First-principles data

| Crystal | Symmetry | Case | Method | Remark | Result |
|---|---|---|---|---|---|
| Sn₄ZnMg₃Sr₂ | P-4m2, #115 | - | r2SCAN meta-GGA | - | density of states at the Fermi energy 0.18 per eV per atom |
| NbInS₂ | P-6m2, #187 | - | r2SCAN meta-GGA | - | In 5s PDOS at EF (states/eV/In atom) 0.25; In 5p PDOS at EF (states/eV/In atom) 0.15; Nb 4d PDOS at EF (states/eV/Nb atom) 0.70; S 3p PDOS at EF (states/eV/S atom) 0.16 |
| C₄H₁₄Cl₄N₂Pd | P2₁/c, #14 | - | r²SCAN+rVV10 | - | conduction-band density-of-states effective mass 7.4 m_0; effective DOS Nc (T = 300 K) 5e+20 cm^-3; E_CB2 − E_CB1 0.00 eV; effective mass (holes) 2.1 m_0; hole DOS mass mdh 10 m_0; effective density of states in the valence band at 300 K 8.1e+20 cm^-3 |
| K2TlRhBr6 | R-3 | - | r²SCAN+rVV10 | - | E_hull 43 meV/atom; crystal binding energy relative to isolated atoms 3.06 eV per atom; theoretical density 4.50 g/cm3; formation energy per atom including spin-orbit coupling -1.150 eV per atom |
| GaCu₂Te₂Se | Cc, #9 | - | r²SCAN+rVV10 | - | average Cu Bader charge 0.27 e; average Ga Bader charge 0.83 e; average Te Bader charge -0.33 e; average Se Bader charge -0.70 e |
| trigonal barium disilicide | P-3m1, #164 | - | r2SCAN meta-GGA | - | dNN(Si–Si) 2.44 Å; shortest Ba–Si distance 3.31 Å |
| Ca2PdAl12 | P4/nbm | - | r2SCAN meta-GGA | - | interband ε2 at 3 eV 20; interband ε2 at 5 eV 3.8 |
| erniggliite (SnTl₂As₂S₆) | - | - | r²SCAN+rVV10 | - | EFG tensor eigenvalue Vzz for Tl -3.06 ×10²¹ V/m²; thallium electric field gradient (EFG) asymmetry parameter 0.00; EFG tensor eigenvalue Vzz for Sn -1.13 ×10²¹ V/m²; tin electric field gradient (EFG) asymmetry parameter 0.00; EFG tensor eigenvalue Vzz for As -19.0 ×10²¹ V/m²; arsenic electric field gradient (EFG) asymmetry parameter 0.00 |
| AgZn3Al4 | C2/m | - | r2SCAN meta-GGA | - | hyperbolic bandwidth 0.00 eV; average interband contribution to Im(ε) in the 800–2500 nm range 82 |
| Cu₂Pd₃Fe | P4/mmm, #123 | - | r2SCAN meta-GGA | - | ΔEf -0.2 eV per atom |
| FeGe₂F₆ | C2/c, #15 | - | r²SCAN+U+rVV10 | - | logarithmic volume derivative of the magnetic moment -0.04; bulk modulus under hydrostatic loading 16.5 GPa |
| Sn₂PtFeNb₂ | I-42d, #122 | - | r2SCAN meta-GGA | - | shear modulus 72.5 GPa; Young's modulus 190 GPa; transverse contraction ratio 0.31; theoretical density 9.87 g/cm3; bulk modulus under hydrostatic loading 171 GPa; elastic anisotropy (universal index) 0.05 |
| RuCoBaAs₂ | I-4m2, #119 | - | r2SCAN meta-GGA | - | shortest Co–As distance 2.37 Å; shortest Ru–As distance 2.37 Å; shortest Ba–As distance 3.42 Å |
| Ba2Zn2Sb2O | P63/mmc | - | r²SCAN+rVV10 | - | shear modulus 34.8 GPa; Young's modulus 85.5 GPa; transverse contraction ratio 0.23; theoretical density 6.06 g/cm3; bulk modulus under hydrostatic loading 52.0 GPa; elastic anisotropy (universal index) 0.13 |
| Y4ZnTe | Pnma | - | r2SCAN meta-GGA | - | atomic volume 27 A^3/atom |
| PdTaGe | Pnma, #62 | - | r2SCAN meta-GGA | - | average interband contribution to Im(ε) in the 800–2500 nm range 28 |
| MoGaF₆ | R-3, #148 | - | r²SCAN+U | - | bulk elastic modulus 34 GPa |
| fluorite neptunium(IV) oxide | - | - | r2SCAN meta-GGA | - | stiffness matrix element C11 395 GPa; stiffness matrix element C12 121 GPa; stiffness matrix element C44 42.5 GPa |
| YBiFe₆B₈O₂₄ | P2, #3 | - | r²SCAN+U | - | magnetic moment per atom 0.0 μB/atom |
| MoFe2Rh5 | I4/mmm | - | r2SCAN meta-GGA | - | interband ε2 at 0.5 eV 87; interband ε2 at 0.75 eV 70; interband ε2 at 1 eV 92; interband ε2 at 1.25 eV 82; interband ε2 at 1.5 eV 67; interband ε2 at 2 eV 55 |
| BaFe2(SeO3)4 | P2/c | - | r²SCAN+U | - | B/G 2.09; longitudinal wave velocity 4.44 km/s; sound velocity vT (shear mode) 2.40 km/s; average sound velocity 2.68 km/s; θD 324 K; minimum phonon thermal conductivity 0.85 W/(m K) |
| CaNi2SiP | I4mm | - | r2SCAN meta-GGA | - | EFG tensor eigenvalue Vzz for Ca -0.58 ×10²¹ V/m²; calcium electric field gradient (EFG) asymmetry parameter 0.00; Ca quadrupolar coupling magnitude 0.572 MHz; highest pure quadrupole resonance frequency of calcium 0.123 MHz; EFG tensor eigenvalue Vzz for Ni -1.07 ×10²¹ V/m²; nickel electric field gradient (EFG) asymmetry parameter 0.17 |
| Y₂SmLi₃S₆ | C2/m, #12 | - | HSE06 hybrid DFT | 4f levels left out | calculated band gap Eg 2.8 eV |
| Al₅PtNiSr | Imm2, #44 | - | r2SCAN meta-GGA | - | 400–700 nm absorption cross section per volume of a sphere in water in the small-particle limit 17 μm²/μm³; 700–1350 nm absorption cross section per volume of a sphere in water in the small-particle limit 5.3 μm²/μm³ |
| MoCa₂N₃ | C2/c, #15 | - | r2SCAN meta-GGA | - | atomic volume 14 A^3/atom |
| BeRbSbTe₃ | P2₁/m, #11 | 121Sb Mössbauer spectrum | r²SCAN+rVV10 | - | chemical isomer shift of antimony with respect to InSb -6.90 mm/s; eQV_zz(Sb) -1.53 mm/s; EFG tensor eigenvalue Vzz for Sb 3.49 ×10²¹ V/m²; antimony electric field gradient (EFG) asymmetry parameter 0.96 |
| Mo₃V₄ | R-3m, #166 | - | r2SCAN meta-GGA | - | bulk elastic modulus 228 GPa |
| Ca2Au3InGe4 | P-4m2 | - | r2SCAN meta-GGA | - | reflectivity for light of wavelength 450 nm 51 %; reflectivity for light of wavelength 550 nm 50 %; reflectivity for light of wavelength 633 nm 51 %; reflectivity for light of wavelength 650 nm 51 % |
| Ba2CeBe2P4 | C2/m | - | r2SCAN meta-GGA | - | E_hull 44 meV/atom; crystal binding energy relative to isolated atoms 4.34 eV per atom; theoretical density 4.45 g/cm3 |
| BaH₂S₈ | P-1, #2 | - | r²SCAN+rVV10 shifted to the HSE06 gap | - | principal refractive index at 589 nm (40° from a) 2.06; index of refraction at 589 nm for light polarized 47° from the c-axis 2.38; index of refraction at 589 nm for light polarized 44° from the c-axis 2.54 |
| RbFeTc2O8 | P-3m1 | - | HSE06 hybrid DFT | - | calculated single-spin-channel band gap 4.21 eV |
| Al₆HfSc₅ | Immm, #71 | - | r2SCAN meta-GGA | - | 400–700 nm absorption cross section per volume of a sphere in water in the small-particle limit 14 μm²/μm³; 700–1350 nm absorption cross section per volume of a sphere in water in the small-particle limit 3.6 μm²/μm³ |